Task: estimate the r2SCAN+rVV10 result for the (201) surface of AgTe5 (Cmcm).
Answer: surface energy 0.38 J/m²

Task: estimate the r2SCAN result for orthorhombic BeGeN2 (110) (Pna2_1, orthorhombic) (remark: may be polar).
Answer: surface energy 2.24 J/m²

Task: estimate the r2SCAN result for the (110) surface of Ca2BiO2(AsO4) (Cmc21).
Answer: surface energy 0.68 J/m²

Q: What does r2SCAN give for tetragonal Pd15Mg4Y (115) (P4/mmm, tetragonal)?
A: The surface energy is 1.36 J/m².

Q: What does r2SCAN give for orthorhombic AlNiNb (013) (Amm2, orthorhombic)?
A: The surface energy is 2.45 J/m².

Task: estimate the r2SCAN result for the (001) surface of Ti3CuO (Cmcm).
Answer: surface energy 2.20 J/m²

Task: estimate the r2SCAN result for the (010) surface of Ti3SnO8 (Cmmm).
Answer: surface energy 0.72 J/m²

Task: estimate the r2SCAN result for tetragonal GaMnNi2 (100) (I4/mmm, tetragonal).
Answer: surface energy 1.92 J/m²